Computed values

Task: estimate the TM result for ZrNbCN (space group R3m, #160).
Answer: heat of formation -1.21 eV atom⁻¹

Q: What does OFR2 give for HfSb2 (space group P4/nmm, #129)?
A: The heat of formation is -0.40 eV atom⁻¹.

Task: estimate the DFT (LDA) result for BaSF6 (space group C2) (remark: doubtful: it includes the strain energy of another functional's geometry).
Answer: heat of formation -2.64 eV atom⁻¹

Q: What does vdW-DF-C09 give for PbRb2Sb2 (space group Ibam, #72)?
A: The heat of formation is -0.30 eV atom⁻¹.

Q: What does DFT-PBEsol give for SbS2 (space group C2/m, #12) (remark: doubtful: it includes the strain energy of another functional's geometry)?
A: The heat of formation is -0.24 eV atom⁻¹.

Q: What does DFT-HSE06 give for ZnNiRuZr (space group Pmmm, #47) (remark: doubtful: it includes the strain energy of another functional's geometry)?
A: The heat of formation is -0.48 eV atom⁻¹.

Task: estimate the vdW-DF2 result for Fe4MoSc (space group F-43m, #216) (remark: doubtful: it includes the strain energy of another functional's geometry).
Answer: heat of formation -0.01 eV atom⁻¹

Task: estimate the DFT-r2SCAN result for ordered In0.2Ga0.4Al0.4N (space group R3m, #160).
Answer: heat of formation -0.85 eV atom⁻¹

Q: What does DFT-PBEsol give for In2LaRbBr6 (space group R3, #146)?
A: The heat of formation is -1.50 eV atom⁻¹.

Task: estimate the DFT-PBEsol result for TaCu5 (space group P-62m).
Answer: heat of formation 0.08 eV atom⁻¹

Q: What does DFT (LDA) give for Ge4RuP4 (space group P1, #1) (remark: doubtful: it includes the strain energy of another functional's geometry)?
A: The heat of formation is -0.26 eV atom⁻¹.

Task: estimate the DFT-r2SCAN result for GaCuAu4As (space group P4/mmm, #123).
Answer: heat of formation 0.03 eV atom⁻¹

Q: What does DFT-PBEsol give for HfGeO4 (space group I41/amd)?
A: The heat of formation is -2.72 eV atom⁻¹.

Task: estimate the WC result for ordered Ga2Si0.5Ge1.5O7 (space group R-3m, #166) (remark: doubtful: it includes the strain energy of another functional's geometry).
Answer: heat of formation -1.76 eV atom⁻¹

Task: estimate the DFT-HSE06 result for Sn3As2Se6 (space group P-3, #147).
Answer: heat of formation -0.23 eV atom⁻¹

Task: estimate the WC result for Ti2Hf2P (space group P-3m1, #164) (remark: doubtful: it includes the strain energy of another functional's geometry).
Answer: heat of formation -0.34 eV atom⁻¹

Task: estimate the DFT-r2SCAN result for YLa3P4 (space group Pm-3m, #221).
Answer: heat of formation -1.81 eV atom⁻¹

Q: What does TM give for BiAgCuKCl6 (space group R3, #146) (remark: doubtful: it relaxed to a cell whose proportions differ from the given one's by over 8%)?
A: The heat of formation is -1.01 eV atom⁻¹.

Task: estimate the r2SCAN+D4 result for Bi3AlTe6 (space group R3m) (remark: doubtful: it includes the strain energy of another functional's geometry).
Answer: heat of formation -0.29 eV atom⁻¹

Q: What does GAM give for AsTeCl (space group P63mc, #186) (remark: doubtful: it includes the strain energy of another functional's geometry)?
A: The heat of formation is -0.27 eV atom⁻¹.

Task: estimate the DFT-HSE06 result for ordered In0.25Al0.25Ga0.5P (space group Amm2, #38).
Answer: heat of formation -0.50 eV atom⁻¹

Q: What does DFT (LDA) give for Ba3SrTaNbO9 (space group P3m1)?
A: The heat of formation is -3.31 eV atom⁻¹.

Q: What does AM05 give for ScYNaKTe4 (space group P2/m, #10) (remark: doubtful: it includes the strain energy of another functional's geometry)?
A: The heat of formation is -1.23 eV atom⁻¹.

Task: estimate the r2SCAN+rVV10 result for Ag3Pd2 (space group R-3m, #166).
Answer: heat of formation -0.07 eV atom⁻¹

Q: What does rSCAN give for Zr2CO (space group Pmma, #51)?
A: The heat of formation is -1.94 eV atom⁻¹.

Task: estimate the DFT-HSE06 result for ordered K0.5Na0.5LiTe (space group P4mm, #99).
Answer: heat of formation -1.15 eV atom⁻¹

Task: estimate the rMS-RPBEl result for NiPtIrZr (space group Pmmm, #47).
Answer: heat of formation -0.77 eV atom⁻¹

Task: estimate the HSE06+D3(BJ) result for Ti2ZrS3Se3 (space group P3m1, #156).
Answer: heat of formation -1.48 eV atom⁻¹

Q: What does DFT-r2SCAN give for AgLaMg2 (space group F-43m, #216)?
A: The heat of formation is -0.20 eV atom⁻¹.

Task: estimate the DFT-r2SCAN result for Rb4Au4Se3S (space group Imm2).
Answer: heat of formation -0.87 eV atom⁻¹

Q: What does SCAN give for InCsTe2 (space group I-4m2, #119) (remark: doubtful: it includes the strain energy of another functional's geometry)?
A: The heat of formation is -0.82 eV atom⁻¹.

Task: estimate the WC result for AlNiCoMn (space group F-43m, #216).
Answer: heat of formation -0.36 eV atom⁻¹